Calculated properties

- Sc3Mg7 (C2/m): r2SCAN meta-GGA elastic constant (C46) -9.8 GPa
- CsW2O6 (I41/amd): r2SCAN+U field gradient Vzz (Cs) -0.81 ×10²¹ V/m², field gradient's asymmetry (Cs) 0.00, quadrupole coupling size (Cs) 0.067 MHz, highest NQR line (Cs) 0.014 MHz, field gradient Vzz (W) -12.3 ×10²¹ V/m², field gradient's asymmetry (W) 0.31
- Ho2NiB4O10 (P21/c): r2SCAN+U hole mass (at 2° from [101]) 3.9 m_e, hole mass (along b) 6.1 m_e, hole mass (at 23° from a) 10 m_e
- Sr2FeF6 (P21/c): r2SCAN+U magnetisation 0.34 T
- Y3Mg3IrPt2 (P-62m): r2SCAN meta-GGA mean Bader basin volume (Y) 16.2 Å³, mean Bader basin volume (Mg) 6.9 Å³, mean Bader basin volume (Ir) 44.1 Å³, mean Bader basin volume (Pt) 38.0 Å³
- Ba2Mg4AgIn3 (P-4m2): r2SCAN meta-GGA volume 29.3 Å³ per atom
- Sc5Co2Te (I4/mcm): r2SCAN meta-GGA calculated band gap 0.00 eV
- Li2PbThTe4 (P2/m): r2SCAN meta-GGA r2SCAN gap without the coupling 1.07 eV